Simulation summary

A neutral platinum monovacancy (V_Pt) (14-fold site) in Pt3Ni5GeSi3 (space group Pm) (24-atom cell) was studied in PBEsol, where its N(E) within ~0.4 eV of E_F equals 0.313 states/eV per atom.
the zinc aluminum telluride Zn2AlTe4 (space group P-42m) was studied in r²SCAN+SOC, where its N(E) within ~0.4 eV of E_F equals 0.481 states/eV per atom.
A neutral Pb vacancy (9-fold site) in Sr5Pb3F (space group Fmmm) (36-atom cell) was studied in LDA, where its N(E) within ~0.4 eV of E_F equals 0.537 states/eV per atom.
the barium silver copper arsenide Ba2AgCu3As4 (space group P-4m2) was studied in PBEsol, where its N(E) within ~0.4 eV of E_F equals 0.358 states/eV per atom.
Within r2SCAN, a neutral silicon monovacancy (V_Si) (site 1 of 3) in hafnium cobalt nickel silicide Hf3Co2Ni4Si6 (space group C2/m) (45-atom cell) is found to have a N(E) within ~0.4 eV of E_F of 0.443 states/eV per atom, a spin polarization ratio near the Fermi energy of -3.63 %, a total spin magnetic moment of the cell of 8.824 μB and a maximum site-projected spin moment of 1.072 μB.
A neutral platinum-on-gold antisite defect (Pt_Au) in intermetallic BaMg2PtAu (space group I4mm) (25-atom cell) was studied in r²SCAN+D3(BJ)-ATM, where its N(E) within ~0.4 eV of E_F equals 0.383 states/eV per atom.
Within vdW-DF2, intermetallic Ba7ZrCa4Au4 (space group Imm2) (far pair) is found to have a N(E) within ~0.4 eV of E_F of 1.093 states/eV per atom.
Neutral hydrogen in an interstitial position (H_i) in ordered CdS0.25Se0.75 (space group C2/m) (32-atom cell) was studied in PBEsol (remark: doubtful: it relaxed to a cell whose proportions differ from the given one's by over 8%), where its N(E) within ~0.4 eV of E_F equals 0.080 states/eV per atom.